Calculated properties

PBE predicts that CuPt-ordered InP0.5As0.5 (R3m, rhombohedral) (+1% isotropic strain within the (0001) plane) has a total energy per atom referenced to zero strain of 1.979 meV/atom and an avg. in-plane stress (+ = tension) of 1.105 GPa. PBE predicts that SnSi3Ge4 (Amm2) (+3.6% shear strain between [100] and [001]) has a total energy per atom referenced to zero strain of 5.023 meV/atom and a shear stress of 1.870 GPa. LDA predicts that CdZnS2 (P3m1) (-3.6% uniaxial strain along [0001]) has a total energy per atom referenced to zero strain of 8.225 meV/atom and a σ_uniaxial (tensile > 0) of -3.290 GPa. PBE gives TaW3GeSi7 (Cm, monoclinic) (under uniaxial strain of +1.5% in the [010] direction) a total energy per atom referenced to zero strain of 2.470 meV/atom and a σ_uniaxial (tensile > 0) of 3.787 GPa. PET-OMAD-S (machine-learned potential) gives Ga2InP3 (P3m1, trigonal) ((0001) in-plane biaxial strain of -2.25%, no out-of-plane cell relaxation) a total energy per atom referenced to zero strain of 12.60 meV/atom and an avg. in-plane stress (+ = tension) of -4.322 GPa. PBEsol predicts that ordered Ge0.25Si0.75 (P-4m2, tetragonal) (-3% isotropic strain within the (100) plane) has a total energy per atom referenced to zero strain of 22.89 meV/atom and an avg. in-plane stress (+ = tension) of -5.688 GPa. PET-OMat-S (machine-learned potential) predicts that ScInAlN3 (P3m1, trigonal) (shear strain of +1.8% between the [1-100] and [0001] directions) has a total energy per atom referenced to zero strain of 1.116 meV/atom and a shear stress of 1.866 GPa. r2SCAN+D3(BJ) gives disilicon hexabromide (SiBr3) (C2/m, monoclinic) (shear strain of +2.25% between the [100] and [010] directions) a total energy per atom referenced to zero strain of 0.325 meV/atom and a shear stress of 0.138 GPa. PBE gives Pb2SnTiO6 (I4/m, tetragonal) (+1% isotropic strain within the (100) plane) a total energy per atom referenced to zero strain of 1.995 meV/atom and an avg. in-plane stress (+ = tension) of 2.619 GPa. PET-OMAD-S (machine-learned potential) gives Hf2AgCd (P4mm, tetragonal) (-1.5% isotropic strain within the (001) plane) a total energy per atom referenced to zero strain of 2.933 meV/atom and an avg. in-plane stress (+ = tension) of -1.456 GPa. rigid-ion Morse (force field) predicts that SnSi2O6 (C222, orthorhombic) (under uniaxial strain of +1% in the [010] direction) has a total energy per atom referenced to zero strain of 0.364 meV/atom and a σ_uniaxial (tensile > 0) of 0.698 GPa. GFN1-xTB (tight binding) predicts that C3Si (P-4m2) (+2% biaxial strain in the (001) plane, other dimensions held) has a total energy per atom referenced to zero strain of 13.30 meV/atom and an avg. in-plane stress (+ = tension) of 12.45 GPa.